First-principles data

Ni(CH3NC(CH3)NCH2)(Me-amd) adsorbed on Ni-terminated δ-Ni2Si(100) (axes b < a < c), Me-amd: N,N'-dimethylacetamidinate / rev-vdW-DF2 (remark: this method missed its lab check) / formation energy relative to Ni(s), CH4(g), NH3(g) and H2(g) 6.51 eV
Zn0.67Mg0.33O (wurtzite), Y content 4.17% of cation sites, compensating cation vacancies 2.08% of cation sites, σ = 0, Zn29Mg16Y2O48 SQS (one configuration), lowest path found for P reversal of 48 f.u., no constraint on the path / r2SCAN (remark: not checked against measurements) / ferroelectric switching barrier 32.5 meV per formula unit